Calculated properties

[r²SCAN+D3(BJ)-ATM] MoSSe [Pmmn]: average volume per atom = 19.5 Å³ per atom
[SOGGA11] ordered Cd₀.₂₅Zn₀.₁₂₅Hg₀.₆₂₅S₀.₂₅Te₀.₇₅ [Cm]: average volume per atom = 34.9 Å³ per atom